Simulation summary

* first intermediate on the reaction path for Ge–Si cleavage by OH⁻(aq) in SiGe modeled as the Ge(SiH3)2F-SiH3 cluster, 3 further explicit waters, etchant at 1 mol/L, associative path; at this point: adduct: B3LYP-D4/C-PCM r(Ge–Si_leaving) 2.383 Å, Ge–O distance to the incoming group 1.957 Å, angle between the newly bound group and the leaving group at the reaction center 102 °
* first intermediate in the aqueous oxidation of the Ge-Si bond of Ge(OH)2F-SiH3 (a cluster model of SiGe) by H2O2, 3 further explicit waters, etchant at 1 mol/L, multistep oxidation; at this point: with the bond whole: B3LYP-D4/C-PCM r(Ge–Si_leaving) 2.602 Å
* the third transition state in the aqueous oxidation of the Ge-Si bond of Ge(GeH3)(SiH3)(OH)-SiH3 (a cluster model of SiGe) by H2O2, 3 further explicit waters, etchant at 1 mol/L, multistep oxidation; at this point: Ge-O forms and O-O breaks: B3LYP-D4/C-PCM r(Ge–Si_leaving) 4.958 Å, abs(ν_imag) 294 1/cm, Ge···O distance for the bond being formed 2.705 Å, attack angle relative to the bond to the leaving group 19 °
* transition state in the aqueous cleavage of the Ge-Si bond of GeH2(SiH3)-SiH3 (a cluster model of SiGe) by water (helped by HF), 3 further explicit waters, etchant at 1 mol/L, direct path with no adduct; at this point: Si-F forms, Ge-O forms, Ge-Si breaks and H transfer: B3LYP-D4/C-PCM r(Ge–Si_leaving) 3.211 Å, abs(ν_imag) 607 1/cm, Ge···O distance for the bond being formed 1.993 Å, attack angle relative to the bond to the leaving group 170 °
* the first intermediate in the aqueous cleavage of the Ge-Si bond of Ge(GeH3)2(OH)-SiH3 (a cluster model of SiGe) by OH⁻, 3 further explicit waters, etchant at 1 mol/L, associative path; at this point: adduct: B3LYP-D4/C-PCM r(Ge–Si_leaving) 2.387 Å
* transition state in the aqueous cleavage of the Ge-Si bond of GeH2(SiH3)-SiH3 (a cluster model of SiGe) by HF with acetic acid, 3 further explicit waters, etchant at 1 mol/L, its parts already together, direct path with no adduct; at this point: Ge-F forms, Ge-Si breaks and 4 H transfers: B3LYP-D4/C-PCM r(Ge–Si_leaving) 3.226 Å, abs(ν_imag) 932 1/cm, Ge···F distance for the bond being formed 1.881 Å, attack angle relative to the bond to the leaving group 171 °
* second transition state in the aqueous oxidation of the Ge-Si bond of Ge(OSiH3)3-SiH3 (a cluster model of SiGe under its native oxide) by peracetic acid, 3 further explicit waters, etchant at 1 mol/L, multistep oxidation; at this point: Ge-Si breaks and H transfer: B3LYP-D4/C-PCM r(Ge–Si_leaving) 2.845 Å, abs(ν_imag) 364 1/cm
* the first intermediate in the aqueous cleavage of the Ge-Si bond of Ge(OSiH3)2(SiH3)-SiH3 (a cluster model of SiGe under its native oxide) by OH⁻, 3 further explicit waters, etchant at 1 mol/L, associative path; at this point: adduct: B3LYP-D4/C-PCM r(Ge–Si_leaving) 2.393 Å
* second transition state in the aqueous cleavage of the Ge-Si bond of Ge(OSiH3)2(SiH3)-SiH3 (a cluster model of SiGe under its native oxide) by water, 3 further explicit waters, in pure water, direct path with no adduct; at this point: 2 H transfers: B3LYP-D4/C-PCM r(Ge–Si_leaving) 4.192 Å, abs(ν_imag) 811 1/cm
* fourth transition state in the aqueous oxidation of the Ge-Si bond of GeH(OH)2-SiH3 (a cluster model of SiGe) by H2O2, 3 further explicit waters, etchant at 1 mol/L, multistep oxidation; at this point: Si-O breaks and 3 H transfers: B3LYP-D4/C-PCM r(Ge–Si_leaving) 4.376 Å, abs(ν_imag) 609 1/cm
* second transition state in the aqueous oxidation of the Ge-Si bond of Ge(OSiH3)(SiH3)2-SiH3 (a cluster model of SiGe under its native oxide) by HO2⁻, 3 further explicit waters, etchant at 1 mol/L, multistep oxidation; at this point: Si-O forms and Ge-O breaks: B3LYP-D4/C-PCM r(Ge–Si_leaving) 2.378 Å, abs(ν_imag) 58 1/cm
* third transition state (TS3) on the pathway in which HF2⁻ attacks Ge(SiH3)F2-SiH3 (a cluster representing SiGe) in water and cleaves its Ge–Si bond, 3 further explicit waters, etchant at 1 mol/L, associative path; at this point: Ge-F forms and H transfer: B3LYP-D4/C-PCM r(Ge–Si_leaving) 2.446 Å, abs(ν_imag) 97 1/cm, Ge···F distance for the bond being formed 1.893 Å, attack angle relative to the bond to the leaving group 88 °
* transition state in the aqueous cleavage of the Ge-Si bond of Ge(GeH3)2(OH)-SiH3 (a cluster model of SiGe) by water, 3 further explicit waters, in pure water, direct path with no adduct; at this point: Ge-O forms, Ge-Si breaks and H transfer: B3LYP-D4/C-PCM r(Ge–Si_leaving) 3.328 Å, abs(ν_imag) 91 1/cm, Ge···O distance for the bond being formed 1.959 Å, attack angle relative to the bond to the leaving group 72 °
* the first intermediate in the aqueous oxidation of the Ge-Si bond of Ge(SiH3)(OH)2-SiH3 (a cluster model of SiGe) by H2O2 with HF, 3 further explicit waters, etchant at 1 mol/L, its parts already together, multistep oxidation; at this point: adduct: B3LYP-D4/C-PCM r(Ge–Si_leaving) 2.390 Å, Ge–F distance to the incoming group 2.268 Å, angle between the newly bound group and the leaving group at the reaction center 78 °
* second transition state of Ge-Si bond breaking during aqueous etching of SiGe with HF (modeled by the Ge(SiH3)2F-SiH3 cluster), 3 further explicit waters, etchant at 1 mol/L, associative path; at this point: Ge-Si breaks and H transfer: B3LYP-D4/C-PCM r(Ge–Si_leaving) 3.623 Å, abs(ν_imag) 115 1/cm
* first transition state for Ge–Si bond cleavage in GeH(SiH3)F-SiH3 (SiGe cluster model) by HF in water, 3 further explicit waters, etchant at 1 mol/L, associative path; at this point: Ge-F forms and 2 H transfers: B3LYP-D4/C-PCM r(Ge–Si_leaving) 2.390 Å, abs(ν_imag) 416 1/cm, Ge···F distance for the bond being formed 2.333 Å, attack angle relative to the bond to the leaving group 82 °